Computed values

crystal, symmetry, system, method, remark, result, observed
tetragonal FeRh₂In₃, "P4/mmm, tetragonal", -, PET-OMat-S (machine-learned potential), not the ground state, lowest optical phonon at the zone centre (negative if imaginary) 73.02 cm⁻¹, -
monoclinic La₃Ru₂Pb₃, "C2/m, monoclinic", -, PET-OMat-S (machine-learned potential), -, lowest optical phonon at the zone centre (negative if imaginary) 40.97 cm⁻¹, -
RbTiPO5, Pna21, at 5 GPa, PBEsol, -, lowest optical phonon at the zone centre (negative if imaginary) 47.60 cm⁻¹; mean electronic relative permittivity 3.822; long-wavelength refractive index (mean over directions) 1.955, "RbTiPO5 (Pna21) at ambient pressure: refractive index = 1.773 (single crystal, middle principal value)"
Hf4CuAu3Ge8, I-42m, -, PET-OMat-S (machine-learned potential), -, lowest optical phonon at the zone centre (negative if imaginary) 50.65 cm⁻¹, -
HfTaNb, P3m1, -, r2SCAN, -, lowest optical phonon at the zone centre (negative if imaginary) 96.85 cm⁻¹, -
hexagonal NbRh₂, "P6₃/mmc, hexagonal", -, SevenNet-l3i5 (machine-learned potential), -, lowest optical phonon at the zone centre (negative if imaginary) -102.5 cm⁻¹, -
tetragonal Ba₂CuCd₄Al₃, "P4̄m2, tetragonal", -, MACE-MPA-0 (machine-learned potential), -, lowest optical phonon at the zone centre (negative if imaginary) -30.49 cm⁻¹, -
tetragonal UFe₂P₂, "P4/nmm, tetragonal", -, PBEsol, -, lowest optical phonon at the zone centre (negative if imaginary) 72.49 cm⁻¹, -
monoclinic MnGeF₄, "C2/c, monoclinic", -, PET-OMat-S (machine-learned potential), -, lowest optical phonon at the zone centre (negative if imaginary) -126.1 cm⁻¹, -
tetragonal Nb₅S₂, "I4/mmm, tetragonal", -, HSE06+D3(BJ), -, lowest optical phonon at the zone centre (negative if imaginary) 31.70 cm⁻¹, -
SbRuO3, Pm-3m, -, MACE-MPA-0 (machine-learned potential), -, lowest optical phonon at the zone centre (negative if imaginary) -253.6 cm⁻¹, -
tetragonal TaMoCo, "I4mm, tetragonal", -, r2SCAN, doubtful, lowest optical phonon at the zone centre (negative if imaginary) 119.2 cm⁻¹, -
cubic Ti₆RuPd, "Pm3̄, cubic", -, MACE-MPA-0 (machine-learned potential), -, lowest optical phonon at the zone centre (negative if imaginary) 96.58 cm⁻¹, -
orthorhombic La₄RuZn₃, "Pmm2, orthorhombic", -, PBEsol, -, lowest optical phonon at the zone centre (negative if imaginary) 19.82 cm⁻¹, -
tetragonal ScPt₂Co, "P4/mmm, tetragonal", -, SevenNet-l3i5 (machine-learned potential), -, lowest optical phonon at the zone centre (negative if imaginary) 99.54 cm⁻¹, -
rock-salt ScN, -, (001) in-plane biaxial strain of +1%, MACE-MPA-0 (machine-learned potential), -, lowest optical phonon at the zone centre (negative if imaginary) 261.4 cm⁻¹, -
trigonal PbBi₂O₆, "P3̄1m, trigonal", -, PET-OMat-S (machine-learned potential), -, lowest optical phonon at the zone centre (negative if imaginary) 61.11 cm⁻¹, -
Rh4CoNiAl6, C2/m, -, PBEsol, -, lowest optical phonon at the zone centre (negative if imaginary) 140.9 cm⁻¹, -
1T-HfTe2, P-3m1, -, rev-vdW-DF2, -, lowest optical phonon at the zone centre (negative if imaginary) 96.23 cm⁻¹, -
monoclinic C₄H₈N₂O₄, "C2/m, monoclinic", -, r2SCAN+D3(BJ), -, lowest optical phonon at the zone centre (negative if imaginary) 88.43 cm⁻¹, -
tetragonal ordered Zr₀.₅Ti₀.₅O₂, "I4₁md, tetragonal", at 12 GPa, PBEsol, doubtful, lowest optical phonon at the zone centre (negative if imaginary) 18.68 cm⁻¹, -
monoclinic KHCl₂, "P2₁/m, monoclinic", -, r2SCAN+rVV10, -, lowest optical phonon at the zone centre (negative if imaginary) 42.59 cm⁻¹, -
tetragonal Co₂PtPd, "P4/mmm, tetragonal", -, r2SCAN, -, lowest optical phonon at the zone centre (negative if imaginary) 57.65 cm⁻¹, -
antifluorite Mg₂Sn, "Fm3̄m, cubic", -, PBEsol, -, lowest optical phonon at the zone centre (negative if imaginary) 190.8 cm⁻¹, -